DFT results

Compound	Symmetry	System	Method	Defect formation enthalpy ΔHf [eV]
Al3AsSb2	P6_3mc	neutral Al antisite on the As site, 48-atom simulation cell, with respect to the elemental phases	DFT (PBEsol)	3.0
ZrFeAs2	P4/nmm	neutral native As interstitial, 32-atom simulation cell, with respect to the elemental phases	DFT (r2SCAN)	4.7